Calculated properties

When La3Al4Sn2 [C2/m, #12] is calculated with r2SCAN, the density of states N(E) averaged over approximately EF ± 0.4 eV is 0.360 states/eV per atom.
We ran rev-vdW-DF2 on a neutral H interstitial in BaPdRhGe2 [I-4m2] (25-atom cell) and found that its density of states N(E) averaged over approximately EF ± 0.4 eV is 0.576 states/eV per atom.
When Ga_B in Sc2Ni6B [Fm-3m, #225] (substituted fraction x = 1/4) is calculated with r2SCAN+SOC (remark: doubtful: the average over energy may be far from the value at the Fermi level itself, and can even change the other way), the density of states N(E) averaged over approximately EF ± 0.4 eV is 0.492 states/eV per atom.
We ran HSE06 on neutral V_Pd in Y5PdCu4 [P4/mmm, #123] (40 atoms/cell) and found that its density of states N(E) averaged over approximately EF ± 0.4 eV is 0.564 states/eV per atom.
We ran r2SCAN+SOC on Ir2Rh9Pt [P4/mmm, #123] and found that its density of states N(E) averaged over approximately EF ± 0.4 eV is 1.249 states/eV per atom.
We ran LDA on neutral C_i in Ti4SbN2S [P-6m2, #187] (32 atoms/cell) and found that its density of states N(E) averaged over approximately EF ± 0.4 eV is 0.466 states/eV per atom.
When Pd8AuSn2 [P-1, #2] is calculated with PBEsol, the density of states N(E) averaged over approximately EF ± 0.4 eV is 0.510 states/eV per atom.
When MgLa2Ir3Ge4 [P-4m2, #115] is calculated with BEEF-vdW, the density of states N(E) averaged over approximately EF ± 0.4 eV is 0.612 states/eV per atom.
When LiFePb2O6 [R3, #146] is calculated with PBEsol, the density of states N(E) averaged over approximately EF ± 0.4 eV is 0.311 states/eV per atom, the spin polarisation of the electronic states near the Fermi level is -61.75 % and the maximum atom-resolved spin moment is 1.393 μ_B.
When Cd_In in Bi2Te3-type indium sesquitelluride [R-3m, #166] (substituted fraction x = 1/14) is calculated with LDA, the density of states N(E) averaged over approximately EF ± 0.4 eV is 0.413 states/eV per atom.
When I_Se (3-fold site) in Rh4InSe8 [F-43m, #216] (with 12.5% iodine) is calculated with r2SCAN, the density of states N(E) averaged over approximately EF ± 0.4 eV is 0.220 states/eV per atom.
When Bi_Se (next to 1 Ta and 2 W) in Ta2NbWSe8 [Pmm2, #25] (substituted fraction x = 1/16) is calculated with rev-vdW-DF2, the density of states N(E) averaged over approximately EF ± 0.4 eV is 0.588 states/eV per atom.
We ran r2SCAN on Ba12AlZn2 [I4/m] and found that its density of states N(E) averaged over approximately EF ± 0.4 eV is 1.091 states/eV per atom and its energy relative to the composition-weighted average of Ba4Al and Ba4Zn in their I4/m forms is -2.184 meV/atom.
When Ba3ScPb2O9 [P-3m1, #164] is calculated with LAK, the density of states N(E) averaged over approximately EF ± 0.4 eV is 0.692 states/eV per atom.
We ran PBEsol on Pd_Co in Fe2CoGa [P4/mmm, #123] (substituted fraction x = 1/8) and found that its density of states N(E) averaged over approximately EF ± 0.4 eV is 0.790 states/eV per atom, its spin polarisation of the electronic states near the Fermi level is -57.69 %, its total spin moment ms of the cell is 47.45 μ_B and its maximum atom-resolved spin moment is 2.487 μ_B.
When Pt_Co (4-fold site) in FeCo6P4 [P-6m2, #187] (substituted fraction x = 1/18) is calculated with PBEsol (remark: not the ground state), the density of states N(E) averaged over approximately EF ± 0.4 eV is 0.791 states/eV per atom, the spin polarisation of the electronic states near the Fermi level is -34.53 %, the total spin moment ms of the cell is 6.391 μ_B and the maximum atom-resolved spin moment is 2.530 μ_B.
When Ge_Si in CaMnRuSi2 [I-4m2, #119] (substituted fraction x = 1/10) is calculated with HSE06, the density of states N(E) averaged over approximately EF ± 0.4 eV is 0.324 states/eV per atom, the spin polarisation of the electronic states near the Fermi level is -13.96 %, the total spin moment ms of the cell is 15.36 μ_B and the maximum atom-resolved spin moment is 3.745 μ_B.
When Ca2Pd3Bi [R-3m, #166] is calculated with r2SCAN+rVV10, the density of states N(E) averaged over approximately EF ± 0.4 eV is 0.439 states/eV per atom.
When Mg2Sn5 [P4/mbm] is calculated with LDA (remark: doubtful), the density of states N(E) averaged over approximately EF ± 0.4 eV is 0.467 states/eV per atom.
We ran rMS-RPBEl on Ru_Ir in IrSb [P63/mmc, #194] (substituted fraction x = 1/24) and found that its density of states N(E) averaged over approximately EF ± 0.4 eV is 0.486 states/eV per atom.
We ran SCAN on Y3GeC [Pm-3m] and found that its density of states N(E) averaged over approximately EF ± 0.4 eV is 0.417 states/eV per atom.
We ran HISS on Al_Sn (site 1 of 2) in ZrSn3Se8 [P2/m, #10] (substituted fraction x = 1/9) and found that its density of states N(E) averaged over approximately EF ± 0.4 eV is 0.350 states/eV per atom.
We ran HSE03 on Fe2Co2Al7 [C2/m] and found that its density of states N(E) averaged over approximately EF ± 0.4 eV is 0.179 states/eV per atom, its spin polarisation of the electronic states near the Fermi level is 6.95 % and its maximum atom-resolved spin moment is 2.437 μ_B.
We ran r2SCAN+SOC on Zn substituting for Cu in TiAgCu4 [F-43m] (1 in 16) and found that its density of states N(E) averaged over approximately EF ± 0.4 eV is 0.546 states/eV per atom.
When AuIn8Bi2 [C2/m, #12] is calculated with r2SCAN, the density of states N(E) averaged over approximately EF ± 0.4 eV is 0.379 states/eV per atom.
We ran HSE06+D3(BJ) on Au2As4OF23 [P1, #1] and found that its density of states N(E) averaged over approximately EF ± 0.4 eV is 0.093 states/eV per atom.
When neutral V_Nb in Nb2Mo3 [R-3m, #166] (35 atoms/cell) is calculated with r2SCAN, the density of states N(E) averaged over approximately EF ± 0.4 eV is 0.660 states/eV per atom.
When HfTiTaFe [Fmmm] is calculated with r2SCAN, the density of states N(E) averaged over approximately EF ± 0.4 eV is 1.004 states/eV per atom, the spin polarisation of the electronic states near the Fermi level is -6.27 %, the maximum atom-resolved spin moment is 1.371 μ_B and the energy relative to the composition-weighted average of Ti2TaFe and Hf2TaFe in their I4/mmm forms is 12.30 meV/atom.
We ran r2SCAN+D4 on neutral N_i in Sb8Te3 [C2/m, #12] (33 atoms/cell) and found that its density of states N(E) averaged over approximately EF ± 0.4 eV is 0.212 states/eV per atom.
We ran LDA on neutral B_i in ScZnGa5 [P4/mmm, #123] (28 atoms/cell) and found that its density of states N(E) averaged over approximately EF ± 0.4 eV is 0.362 states/eV per atom.
When ordered Hf1.5Zr0.5Ni3 [Cm, #8] is calculated with LDA, the density of states N(E) averaged over approximately EF ± 0.4 eV is 0.957 states/eV per atom.
We ran PBEsol on Ti3MnFe2 [P4/mmm] and found that its density of states N(E) averaged over approximately EF ± 0.4 eV is 0.649 states/eV per atom, its spin polarisation of the electronic states near the Fermi level is -18.08 % and its maximum atom-resolved spin moment is 0.504 μ_B.